Simulation summary

amorphous SiO2 with a surface OH density of 4.1 nm⁻², band of the antisymmetric deformation of CH3 bonded to C (mixed with the scissor of CH2 bonded to C and N; 5 modes per cell) at the reacting site after the step O-H* + SiMe3(NEt2) → O-SiMe2(NEt2)* + CH4, lateral cell size 1.5 nm² / GGA-PBEsol (remark: such values missed their lab check in r2SCAN+rVV10; one small patch, and a learned potential made the glass; the product may have lower forms) / intensity-weighted average harmonic wavenumber 1422 cm^-1
bare Si(001)-2×1, reaction GeH3SiH3(g) → GeH2SiH3* + H* (dissociative adsorption) at neighbouring atoms of two dimers in one row (bare Si and bare Si), periodic cell with a 2.36 nm² cross section / HSE06-D3(BJ)//r2SCAN+rVV10 (remark: its k-points omit Γ, so the gap may be too wide) / calculated E_gap (thin slab, incl. surface states, before reaction) 0.94 eV / highest occupied orbital energy E_HOMO of the unreacted slab (vacuum level at zero) -5.50 eV / lowest unoccupied orbital energy of the unreacted slab on the vacuum scale -4.56 eV / calculated E_LUMO − E_HOMO of the thin slab in the TS configuration (surface states counted) 0.97 eV / calculated final-state thin-slab band gap (products adsorbed, surface states included) 0.84 eV
amorphous Ga-Zn oxide (Ga:Zn = 1:1), O atom (bonded to 1 Ga and 2 Zn at 1.84 to 1.88 Å), defect-free, quenched sample 3 / r²SCAN (remark: such values missed their lab check; a learned potential made the glass) / ¹⁷O quadrupole coupling constant (C_Q) 4.93 MHz / η (EFG) 0.87
antipolar orthorhombic Pbca ZrO2 with cation fractions of 6.25% calcium and 12.5% tantalum, fully relaxed, single Zr26Ta4Ca2O64 SQS / LDA (remark: not checked against measurements) / relative energy with respect to the ferroelectric Pca2_1 phase -10.2 meV per formula unit